First-principles data

| crystal | symmetry | case | functional | remark | result |
|---|---|---|---|---|---|
| intermetallic AgCuAl2(1 1 0) surface | P4mm, tetragonal | 9.9 Å thin film | WC | doubtful: it includes the strain energy of another functional's geometry | E_surf 1.21 J m⁻² |
| Zr3SiO8 | Cmmm | Sb substituting for Zr (site 2 of 2), 1 in 6 | r2SCAN | - | substitution energy 7.27 eV |
| CdTiH3F3 | Pmmm | - | PW91 | - | electronic DOS in a window of about ±0.4 eV centered on the Fermi energy 0.131 states/eV per atom; spin polarization near EF 58.33 %; maximum site-projected spin moment 0.328 μB |
| zinc-blende Si0.5Ge0.5(1 1 0) surface | - | H-passivated thin film, t = 5.9 Å | r²SCAN+rVV10 | - | theoretical minimum direct band gap 1.748 eV |